Formula & Symmetry & System & Method & Result & experimental value \\
\hline
trigonal Ga$_3$In$_3$P$_5$As & P3m1 & +2% uniaxial strain along [1-100] & HSE06@PBE & theoretical smallest direct gap 1.186 eV & - \\
RbNaZnTe2 & C2/c & - & HSEsol & theoretical smallest direct gap 2.479 eV & - \\
monoclinic C$_4$H$_{10}$F$_4$GeS$_2$ & P2$_1$/c & at 3 GPa & GW (G₀W₀@r2SCAN) & theoretical smallest direct gap 7.622 eV & - \\
Sb$_2$Te$_3$ (antimony(III) telluride) & - & nanosheet & PBEsol & theoretical smallest direct gap 0.758 eV & - \\
orthorhombic SnAg$_2$MgS$_4$ & I222 & - & PBEsol0 & theoretical smallest direct gap 3.382 eV & - \\
monoclinic BiCu$_2$LaS$_4$ & P2/m & - & HSE06 & theoretical smallest direct gap 1.478 eV & - \\
TiCaP2O8 & C2/m & - & PBEsol & theoretical smallest direct gap 2.359 eV & - \\
triclinic C$_{10}$H$_8$N$_2$S & P$\bar{1}$ & at 1.5 GPa & HISS & theoretical smallest direct gap 4.517 eV; hole eff. mass (directional harmonic avg.) 2.462 m_e & - \\
Ga5Al3TeSe7 & P3m1 & -2.25% biaxial strain in the (0001) plane & HSE06+D3 & theoretical smallest direct gap 1.413 eV; energy difference ΔE with respect to the unstrained lattice 9.777 meV per atom; average in-plane normal stress (+ tensile, − compressive) -2.818 GPa & - \\
carbon dioxide phase I & - & - & DD-RSH-CAM & theoretical smallest direct gap 12.68 eV & - \\
trigonal ZnCd$_2$MgTe$_4$ & P3m1 & - & PBEsol & theoretical smallest direct gap 0.954 eV & - \\
tetragonal ZrTi$_3$O$_8$ & P$\bar{4}$2m & - & M06-SX & theoretical smallest direct gap 4.784 eV & - \\
trigonal Al$_2$Ga$_6$Se$_5$S$_3$ & P3m1 & - & GW (G₀W₀@r2SCAN) & theoretical smallest direct gap 2.790 eV & - \\
rhombohedral C$_4$Cl$_3$CoO$_4$Si & R3 & +1.5% uniaxial strain along [11-20] & DD-PBE0 & theoretical smallest direct gap 7.464 eV & - \\
Ba2P2O7 & C2/m & - & HSE06 & theoretical smallest direct gap 6.739 eV & - \\
orthorhombic MgAsP & C222 & +1.5% shear strain between [001] and [010] & DSH & theoretical smallest direct gap 1.807 eV; median of the energy distribution of optical transitions 4.879 eV & - \\
orthorhombic Sr$_3$BaO$_8$ & Fmmm & -3% uniaxial strain along [001] & vdW-DF & theoretical smallest direct gap 1.816 eV & - \\
rhombohedral TaRbBr$_6$ & R$\bar{3}$m & - & PBEsol & theoretical smallest direct gap 1.885 eV & - \\
RuO4 & C2/c & +2% biaxial strain in the (001) plane & HSE06+D3 & theoretical smallest direct gap 3.945 eV; energy difference ΔE with respect to the unstrained lattice 0.206 meV per atom; average in-plane normal stress (+ tensile, − compressive) 0.418 GPa & - \\
tetragonal In$_5$CuS$_4$Se$_4$ & P$\bar{4}$2m & - & HSE06 & theoretical smallest direct gap 1.409 eV & - \\
MgCdGe2O4 & Pmm2 & - & B3PW91 & theoretical smallest direct gap 1.657 eV & - \\
stannite CZGS & I$\bar{4}$2m & - & vdW-DF-C09 & theoretical smallest direct gap 0.391 eV & band gap 2.25 eV (stannite, 300 K, direct) \\
triclinic C$_2$H$_5$N$_{11}$O$_2$ & P$\bar{1}$ & at 4.5 GPa & M05-2X & theoretical smallest direct gap 5.958 eV & - \\
orthorhombic VCs$_3$O$_2$S$_2$ & Imm2 & - & DSH & theoretical smallest direct gap 5.092 eV & - \\